Simulation summary

r²SCAN gives La2PdGa12 in P4/nbm, tetragonal an ε2 at 0.5 eV excluding the intraband (Drude) term of 85, an ε2 at 0.75 eV excluding the intraband (Drude) term of 52, an ε2 at 1 eV excluding the intraband (Drude) term of 41, an ε2 at 1.25 eV excluding the intraband (Drude) term of 38, an ε2 at 1.5 eV excluding the intraband (Drude) term of 31 and an ε2 at 2 eV excluding the intraband (Drude) term of 26.